Calculated properties

## 3C-silicon carbide (space group F-43m), silicon-site zinc, 3C polytype, charge 0, spin 1, about C3v symmetry, nucleus: Si with 4 C at 1.87 to 1.90 Å, 1.87 Å from the atom with the most spin, mean of 6 alike
DD-PBE0 on HSE06 geometries results
net spin on the atom (in its Voronoi cell): 0.009 electrons

## HfO2 (space group Pca21), F on O's site next to interstitial H, charge -1, spin 1/2, on the O site with 3 Hf at a mean 2.10 Å, about C1 symmetry, nucleus: Hf with 1 H at 1.98 Å, 6 O at 2.07 to 2.58 Å and 1 F at 2.54 Å, with the most spin
DFT-HSE06 results
remark: this charge is never the stable one; the electron may be partly the host's own
net spin on the atom (in its Voronoi cell): 0.270 electrons
net s spin on the atom (in its PAW sphere): 0.003 electrons
net p spin on the atom (in its PAW sphere): 0.003 electrons
net d spin on the atom (in its PAW sphere): 0.230 electrons